Calculated properties

Compound, Space group, System, Method, Volume [Å³ per atom]
trigonal InGa3Al2As6, #156, -, DFT (r2SCAN), 23.7
hexagonal NaC12, #191, -, GFN1-xTB (tight binding), 9.2
orthorhombic SrPbSiGeO6, #47, +3% (001) biaxial strain, DFT (PBEsol), 11.1
tetragonal TiTaCo6, #123, uniaxially strained by +1.5% along [100], DFT (PBEsol), 11.4